At the PBE0 level, Cs3YBr6 (Fm-3m, No. 225) (at 1.5 GPa) shows a calculated smallest direct gap of 6.133 eV. At the LAK level, RbScF4 (P4/mbm, No. 127) shows a calculated smallest direct gap of 6.915 eV. At the r2SCAN level, a sheet of ZnSnBr6 (+1% biaxial strain in its plane) shows a calculated smallest direct gap of 2.522 eV. At the AM05 level, Al3InP4 (Amm2, No. 38) (+0.75% uniaxial strain along [100]) shows a calculated smallest direct gap of 1.478 eV. At the HSE06@PBE level, CaAl2HfO6 (P4/mmm, No. 123) (on the lattice of SrAl2HfO6) shows a calculated smallest direct gap of 4.710 eV. According to r2SCAN, a two-dimensional (2D) nanosheet of MoTe4Br (+1% uniaxial strain in its plane, at right angles to a shortest lattice vector) has a calculated smallest direct gap of 1.350 eV. According to PBE, InGaAl2O6 (Cm, No. 8) (+1% biaxial strain in the (001) plane) has a calculated smallest direct gap of 1.911 eV. According to HSE06@PBE, α-stannous pyrophosphate (-1.5% biaxial strain in the (001) plane, other dimensions held) has a calculated smallest direct gap of 4.197 eV. According to LDA, In3Al3PAs5 (P3m1, No. 156) has a calculated smallest direct gap of 0.510 eV. At the GW (G0W0 from PBE) level, GeSnO3 (Amm2, No. 38) shows a calculated smallest direct gap of 3.355 eV. At the B3LYP level, Y2VPO8 (I-4m2, No. 119) shows a calculated smallest direct gap of 4.869 eV. At the HSE06 level, YScInN3 (P3m1) (-3% uniaxial strain along [0001]) shows a calculated smallest direct gap of 3.196 eV. At the TPSS level, cubic perovskite strontium zirconate shows a calculated smallest direct gap of 3.776 eV. According to HSE03, SnSi3O8 (C2, No. 5) has a calculated smallest direct gap of 5.009 eV. At the HSE06@PBE level, SrBaZr2O6 (P4/mmm) shows a calculated smallest direct gap of 5.124 eV. At the HSE06 level, MgCdF4 (Cmmm) (-3% biaxial strain in the (010) plane) shows a calculated smallest direct gap of 6.820 eV.